## gas-phase dissociative electron attachment e⁻ + RhCp(py) → RhCp⁻ + pyridine, py: pyridine
r2SCAN-D4//ωB97X-D3(BJ) results
remark: not checked against measurements
thermochemical threshold at 0 K: 1.51 eV

## gas-phase dissociative electron attachment e⁻ + Ir(C5Me5) → Ir⁻ + C5Me5
r2SCAN-D4//ωB97X-D3(BJ) results
remark: not checked against measurements; a ground state's spin is unsure
thermochemical threshold at 0 K: 1.62 eV

## the gas-phase dissociative electron attachment e⁻ + SiMe3(dmae) → SiMe2(dmae)⁻ + CH3, dmae: 2-dimethylaminoethoxo
ωB97M-V//ωB97X-D3(BJ) results
remark: not checked against measurements
thermochemical threshold at 0 K: 2.99 eV

## the gas-phase dissociative electron attachment e⁻ + GaF3(py) → GaF3⁻ + pyridine, py: pyridine
ωB97M-V//ωB97X-D3(BJ) results
remark: not checked against measurements
thermochemical threshold at 0 K: -0.13 eV

## Zr(SiCl3)Cl2 + Cl⁺ + 2e⁻ channel in the electron ionization of gas-phase Zr(SiCl3)Cl3
PBE0-D3(BJ)//ωB97X-D3(BJ) results
remark: not checked against measurements
thermochemical threshold at 0 K: 17.51 eV

## gas-phase dissociative ionization e⁻ + SnMe(vinyl) → Sn(vinyl)⁺ + CH3 + 2 e⁻
ωB97M-V//ωB97X-D3(BJ) results
remark: not checked against measurements
thermochemical threshold at 0 K: 9.08 eV

## gas-phase dissociative ionization e⁻ + AlMe2(hfac) → AlMe(hfac) + CH3⁺ + 2 e⁻, hfac: hexafluoroacetylacetonato
ωB97M-V//ωB97X-D3(BJ) results
remark: not checked against measurements
thermochemical threshold at 0 K: 12.35 eV

## gas-phase dissociative ionization e⁻ + SiPh(OMe) → SiPh⁺ + OCH3 + 2 e⁻
ωB97M-V//ωB97X-D3(BJ) results
remark: not checked against measurements
thermochemical threshold at 0 K: 11.07 eV